Calculated properties

Q: What does HSE06-D3(BJ)//r2SCAN+rVV10 with a ωB97M-V cluster correction give for the etch step (*Si)2(*SiBr)SiBr + NH3(g) → (*Si)2(*SiBr)Si(NH2) + HBr(g) (NH3 replacing Br) on Si(100)-(2×1), with one Br on each dimer atom (1.18 nm² cell) (remark: not checked against measurements)?
A: The adsorption energy before reaction (negative if bound) is -0.17 eV, the reaction energy (from the separated reactants to the separated products) is 0.43 eV, the reaction energy (from the separated reactants to the adsorbed products, before desorption) is 0.28 eV and the desorption energy of the gaseous product is 0.15 eV.

Task: estimate the rev-vdW-DF2//r2SCAN+rVV10 result for the etch step (*Ge)2(*GeH)Ge• + CCl4(g) → (*Ge)2(*GeH)GeCl + CCl3(g) (the dangling bond taking Cl from CCl4) on Ge(100)-(2×1), with one H on each dimer atom (1.28 nm² cell) (remark: not checked against measurements).
Answer: adsorption energy before reaction (negative if bound) -0.32 eV, reaction energy (from the separated reactants to the separated products) -0.73 eV, reaction energy (from the separated reactants to the adsorbed products, before desorption) -0.97 eV and desorption energy of the gaseous product 0.23 eV

Task: estimate the rev-vdW-DF2//r2SCAN+rVV10 result for the ligand transfer F* + CF3COOH → CF3COO* + HF, which hands CF3COO to a top Si atom (originally bonded to 3 O and 1 F) on α-cristobalite SiO<sub>2</sub>(101), θ(F) = 4.9 nm⁻² (cell area 1.63 nm²) (remark: not checked against measurements).
Answer: adsorption energy before reaction (negative if bound) -0.40 eV, reaction energy (from the separated reactants to the separated products) 0.60 eV, reaction energy (from the separated reactants to the adsorbed products, before desorption) 0.76 eV and desorption energy of the gaseous product -0.15 eV

Task: estimate the HSE06-D3(BJ)//r2SCAN+rVV10 result for the reaction Zn(C2H5)2(g) → ZnC2H5* + C2H5* (dissociative adsorption; ZnC2H5 goes to the As atom and C2H5 to the Ga atom) at two top atoms that face each other across a trough (bare Ga and bare As) on clean (110) face of GaAs (surface supercell of 1.35 nm²) (remark: not checked against measurements).
Answer: adsorption energy before reaction (negative if bound) -1.14 eV and reaction energy (from the separated reactants to the product) -1.29 eV

Task: estimate the HSE06-D3(BJ)//r2SCAN+rVV10 with a ωB97M-V cluster correction result for the reaction CoCp(CO)2 → Co(C5H5)(CO)* + CO (neutral ligand's displacement) on β-Si<sub>3</sub>N<sub>4</sub>(0001) substrate with reactive-site densities of 6.0 NH<sub>2</sub>/nm² and 6.0 NH/nm² (surface supercell of 1.50 nm²) (remark: not checked against measurements).
Answer: adsorption energy before reaction (negative if bound) -0.57 eV, reaction energy (from the separated reactants to the separated products) 0.35 eV, reaction energy (from the separated reactants to the adsorbed products, before desorption) 0.21 eV and desorption energy of the gaseous product 0.14 eV

Q: What does HSE06-D3(BJ)//r2SCAN+rVV10 give for the etch step COF2(g) → COF (near the surface, with no covalent bond to it) + F (on 3 Mo) (COF2 breaking its C-F bond) on defective monolayer MoS<sub>2</sub> (one top-layer V_S per 16 top S sites) (in-plane cell area of 1.40 nm²) (remark: not checked against measurements)?
A: The adsorption energy before reaction (negative if bound) is -0.27 eV and the reaction energy (from the separated reactants to the product) is 1.30 eV.

Task: estimate the r2SCAN+rVV10 result for the reaction O-Ti(NMe2)3* + H2O → O-Ti(NMe2)2(OH)* + HNMe2 (co-reactant's ligand exchange; following O-H* + Ti(NMe2)4 → O-Ti(NMe2)3* + HNMe2; the grafted Ti is bonded to one O and one OH of the surface) on hydroxylated hexagonal La<sub>2</sub>O<sub>3</sub>(0001) with a surface OH concentration of 10.0 × 10¹⁴ cm⁻² (surface supercell of 1.20 nm²) (remark: not checked against measurements).
Answer: adsorption energy before reaction (negative if bound) -0.74 eV, reaction energy (from the separated reactants to the separated products) -0.61 eV, reaction energy (from the separated reactants to the separated products, at the best site found) -0.73 eV, reaction energy (from the separated reactants to the adsorbed products, before desorption) -0.85 eV and desorption energy of the gaseous product 0.23 eV

Task: estimate the RPBE//r2SCAN+rVV10 result for the reaction O-H* + SiHMe(OEt)2 → O-SiHMe(OEt)* + EtOH (first ligand exchange) on α-Al<sub>2</sub>O<sub>3</sub>(0001) hydroxylated to 15.3 bridging OH/nm² (simulation cell of area 1.37 nm²) (remark: not checked against measurements).
Answer: adsorption energy before reaction (negative if bound) 0.39 eV, reaction energy (from the separated reactants to the separated products) 0.62 eV, reaction energy (from the separated reactants to the separated products, at the best site found) 0.45 eV, reaction energy (from the separated reactants to the adsorbed products, before desorption) 0.51 eV and desorption energy of the gaseous product 0.12 eV

Task: estimate the rev-vdW-DF2//r2SCAN+rVV10 result for the reaction Si-H* + MgCp2 → Si-Mg(C5H5)* + CpH (ligand exchange on a hydrogen-ended surface) on dimerized Si<sub>0.5</sub>Ge<sub>0.5</sub>(100)-2×1 with one H adsorbed at each end of every dimer (surface supercell of 1.22 nm²) (remark: not checked against measurements; one random arrangement of the alloy).
Answer: adsorption energy before reaction (negative if bound) -0.44 eV, reaction energy (from the separated reactants to the separated products) 0.48 eV, reaction energy (from the separated reactants to the adsorbed products, before desorption) 0.18 eV and desorption energy of the gaseous product 0.30 eV

Q: What does HSE06-D3(BJ)//r2SCAN+rVV10 give for the reaction B(C2H5)3(g) + H* → B(C2H5)2* + C2H6(g) (exchange with a surface group; the molecule's C atom bonds to the surface group's H atom, and the rest of the molecule stays on the surface) at a surface N adatom on H-covered AlN(0001)-2×2 with N adatoms (simulation cell of area 1.00 nm²) (remark: not checked against measurements; includes a rearrangement of the surface)?
A: The adsorption energy before reaction (negative if bound) is -1.56 eV.

Task: estimate the rev-vdW-DF2//r2SCAN+rVV10 result for the reaction AsH3(g) + CH3* → AsH2* + CH4(g) (exchange with a surface group; the molecule's H atom bonds to the surface group's C atom, and the rest of the molecule stays on the surface) at a surface Ga atom on GaP(110), otherwise clean (with H bound to one P next to the site, in a cell of 1.25 nm²) (remark: not checked against measurements).
Answer: adsorption energy before reaction (negative if bound) -0.67 eV, reaction energy (from the separated reactants to the separated products) -0.87 eV, reaction energy (from the separated reactants to the adsorbed products, before desorption) -1.06 eV and desorption energy of the gaseous product 0.20 eV

Task: estimate the RPBE//r2SCAN+rVV10 result for the etch step CH3F(g) → CH3 (on 1 Ti) + F (on 1 Ti) (CH3F breaking its C-F bond) on bare TiC(100) (1.21 nm² cell) (remark: not checked against measurements).
Answer: adsorption energy before reaction (negative if bound) 0.08 eV, reaction energy (from the separated reactants to the product) 0.96 eV and energy of the same dissociation (from the separated reactants to its lowest product found, which may be bonded otherwise than in the equation) -0.79 eV

Q: What does HSE06-D3(BJ)//r2SCAN+rVV10 give for the ligand transfer F* + SiHCl(CH3)2 → H* + SiFCl(CH3)2, which hands H to a top In atom (originally bonded to 3 O and 3 F) on fluorinated bixbyite In2O3(111), with 3.4 F per nm² (1.78 nm² cell) (remark: not checked against measurements; the reagent may bind far more strongly at the surface's O)?
A: The adsorption energy before reaction (negative if bound) is -0.58 eV.

Task: estimate the r2SCAN+rVV10 result for the ligand transfer F* + TiCl4 → Cl* + TiFCl3, which hands Cl to the added Zr atom (originally bonded to 6 F; already with 1 Cl in place of as many F) on β-ZrF4(100) with one added ZrF4 unit (1.54 nm² cell) (remark: not checked against measurements).
Answer: adsorption energy before reaction (negative if bound) -1.15 eV, reaction energy (from the separated reactants to the separated products) 0.07 eV, reaction energy (from the separated reactants to the adsorbed products, before desorption) -0.92 eV and desorption energy of the gaseous product 0.99 eV

Task: estimate the r2SCAN+rVV10 result for the reaction Ti(NMe2)4 → Ti(NMe2)3* + NMe2* (dissociative adsorption) on bare Ag(111) (1.15 nm² cell) (remark: not checked against measurements).
Answer: adsorption energy before reaction (negative if bound) -1.23 eV and reaction energy (from the separated reactants to the product) -0.48 eV

Q: What does ωB97M-V//r2SCAN+rVV10 give for the ligand transfer F* + AlCl(CH3)2 → CH3* + AlFCl(CH3), which hands CH3 to a top Al atom (originally bonded to 6 F; already with 1 CH3 in place of as many F) on α-AlF<sub>3</sub>(01-12) at the hexacoordinated surface site (cell area 1.92 nm²) (remark: not checked against measurements)?
A: The adsorption energy before reaction (negative if bound) is -2.14 eV, the reaction energy (from the separated reactants to the adsorbed products, before desorption) is -0.49 eV and the reaction energy (from the separated reactants to the separated products, in the surface's lowest form found) is 1.15 eV.

Task: estimate the HSE06-D3(BJ)//r2SCAN+rVV10 result for the ligand transfer F* + Sn(acac)2 → acac* + SnF(acac), which hands acac to a top Y atom (originally bonded to 8 F) on YF<sub>3</sub> (010) (cell area 1.66 nm²) (remark: not checked against measurements).
Answer: adsorption energy before reaction (negative if bound) -1.20 eV, reaction energy (from the separated reactants to the separated products) -0.21 eV, reaction energy (from the separated reactants to the adsorbed products, before desorption) -1.51 eV, desorption energy of the gaseous product 1.30 eV and reaction energy (from the separated reactants to the separated products, in the surface's lowest form found) -0.39 eV

Q: What does rev-vdW-DF2//r2SCAN+rVV10 give for the ligand transfer Cl* + H(Me2amd) → Me2amd* + HCl (Me2amd = N,N'-dimethylacetamidinate), which hands Me2amd to the added Co atom (originally bonded to 4 Cl) on CoCl<sub>2</sub>(10-14) with one added CoCl<sub>2</sub> unit (cell area 1.49 nm²) (remark: not checked against measurements)?
A: The adsorption energy before reaction (negative if bound) is -2.03 eV, the reaction energy (from the separated reactants to the separated products) is -0.58 eV, the reaction energy (from the separated reactants to the adsorbed products, before desorption) is -0.99 eV and the desorption energy of the gaseous product is 0.41 eV.

Task: estimate the rev-vdW-DF2//r2SCAN+rVV10 result for the reaction NH3(g) + C2H5* → NH2* + C2H6(g) (exchange with a surface group; the molecule's H atom bonds to the surface group's C atom, and the rest of the molecule stays on the surface) at a surface In atom on otherwise bare InN(10-10) (H* on an N next to the site, 1.61 nm² cell) (remark: not checked against measurements).
Answer: adsorption energy before reaction (negative if bound) -1.35 eV, reaction energy (from the separated reactants to the separated products) -0.60 eV and reaction energy (from the separated reactants to the adsorbed products, before desorption) -0.24 eV

Task: estimate the r2SCAN+rVV10 result for the reaction OH* + AcOH → OAc* + H2O (surface group's replacement) on hydroxylated rutile SnO2(110), with 4.7 terminal OH and 4.7 bridging OH per nm² (1.29 nm² cell) (remark: not checked against measurements; sensitive to the slab's thickness).
Answer: adsorption energy before reaction (negative if bound) -0.75 eV, reaction energy (from the separated reactants to the separated products) -0.25 eV, reaction energy (from the separated reactants to the adsorbed products, before desorption) -0.48 eV and desorption energy of the gaseous product 0.23 eV

Task: estimate the ωB97M-V//r2SCAN+rVV10 result for the ligand transfer F* + SiCl2(CH3)2 → Cl* + SiFCl(CH3)2, which hands Cl to a top Ca atom (originally bonded to 7 F) on CaF<sub>2</sub> (111) (cell area 1.52 nm²) (remark: not checked against measurements).
Answer: adsorption energy before reaction (negative if bound) -0.47 eV, reaction energy (from the separated reactants to the separated products) -0.66 eV, reaction energy (from the separated reactants to the adsorbed products, before desorption) -1.20 eV and desorption energy of the gaseous product 0.54 eV

Task: estimate the r2SCAN+rVV10 result for the ligand transfer F* + HCl → Cl* + HF, which hands Cl to the added Zn atom (originally bonded to 5 F) on ZnF2(110) with one added ZnF2 unit (1.65 nm² cell) (remark: not checked against measurements).
Answer: adsorption energy before reaction (negative if bound) -0.69 eV, reaction energy (from the separated reactants to the adsorbed products, before desorption) -0.92 eV and reaction energy (from the separated reactants to the separated products, in the surface's lowest form found) -0.41 eV